- orthorhombic ScMoN₃ (space group Ama2): r2SCAN meta-GGA orientationally averaged effective hole mass (harmonic average) 0.727 m0
- orthorhombic Cs₂La₂ZnCdS₆ (space group Amm2): r2SCAN meta-GGA (remark: doubtful) orientationally averaged effective hole mass (harmonic average) 0.949 m0
- K2Cs2SSe (space group P4mm): DFT-LDA (remark: doubtful) orientationally averaged effective hole mass (harmonic average) 1.684 m0
- CsSnP (space group R3m): HLE17 orientationally averaged effective hole mass (harmonic average) 0.606 m0
- tetragonal BaSr₃S₄ (space group P4/mmm): DFT-LDA orientationally averaged effective hole mass (harmonic average) 0.478 m0, shear modulus (VRH average) 33.60 GPa, E_Hill 84.01 GPa, C11 97.91 GPa, C12 51.19 GPa
- rhombohedral CsLi₂SbBr₆ (space group R-3): r2SCAN meta-GGA orientationally averaged effective hole mass (harmonic average) 3.060 m0
- tetragonal Ba₅Au₂O₈ (space group I4/mmm): DFT (PBEsol) orientationally averaged effective hole mass (harmonic average) 1.702 m0, shear modulus (VRH average) 34.76 GPa, E_Hill 92.42 GPa, C11 132.2 GPa, C12 104.5 GPa
- orthorhombic BaCaCdSe₃ (space group Cmcm): DFT-LDA orientationally averaged effective hole mass (harmonic average) 0.444 m0
- CsKPdGe2 (space group P-6m2): r2SCAN meta-GGA (remark: doubtful) orientationally averaged effective hole mass (harmonic average) 0.486 m0
- CsZnBiBr6 (space group P312): r2SCAN+D3(BJ) (remark: doubtful) orientationally averaged effective hole mass (harmonic average) 5.445 m0
- KFeO3 (space group R3): LDA+U (remark: doubtful) orientationally averaged effective hole mass (harmonic average) 2.208 m0
- BaAg2SiTeS2Se (space group Cm): r2SCAN meta-GGA orientationally averaged effective hole mass (harmonic average) 0.490 m0, Γ-point frequency of the computational cell's topmost phonon branch 522.7 cm-1
- tetragonal Ba₂Lu₂O₅ (space group P4/mmm): DFT (PBEsol) orientationally averaged effective hole mass (harmonic average) 1.533 m0, shear modulus (VRH average) 25.57 GPa, E_Hill 70.94 GPa, C11 150.9 GPa, C12 146.9 GPa
- trigonal Ba₃OS₂ (space group P-3m1): DFT (PBEsol) orientationally averaged effective hole mass (harmonic average) 0.637 m0, shear modulus (VRH average) 23.23 GPa, E_Hill 60.73 GPa, C11 75.68 GPa, C12 43.60 GPa
- Sr5CaGeO8 (space group Immm): r2SCAN meta-GGA (remark: doubtful) orientationally averaged effective hole mass (harmonic average) 1.284 m0
- cubic K₂CdZnF₆ (space group Fm-3m): HLE17 (remark: doubtful) orientationally averaged effective hole mass (harmonic average) 1.273 m0
- orthorhombic Mg₃CdO₄ (space group Cmmm): SG4 (remark: doubtful) orientationally averaged effective hole mass (harmonic average) 1.360 m0
- Hf4SSe7 (space group P3m1): optB88-vdW orientationally averaged effective hole mass (harmonic average) 0.279 m0
- AlGaO2Cl2 (space group Pmm2): optB88-vdW (remark: doubtful) orientationally averaged effective hole mass (harmonic average) 2.009 m0
- monoclinic Mg₄ZnCdAs₄ (space group Cm): rev-vdW-DF2 (remark: doubtful: the gap is so narrow that the bands may be inverted) orientationally averaged effective hole mass (harmonic average) 0.332 m0
- monoclinic In₃AlAs₂SbP (space group Cm): HISS+SOC orientationally averaged effective hole mass (harmonic average) 0.162 m0, ΔE_mix vs. Cmm2 In₃AlAs₂Sb₂ and Cmm2 In₃AlAs₂P₂ 17.73 meV/atom
- orthorhombic ZnCdI₄ (space group P222₁): DFT (PBEsol) orientationally averaged effective hole mass (harmonic average) 0.650 m0
- monoclinic Sn₄F₄I₃Br (space group Cm): rVV10 orientationally averaged effective hole mass (harmonic average) 0.854 m0
- KGaPH (space group P3m1): DFT-LDA orientationally averaged effective hole mass (harmonic average) 0.489 m0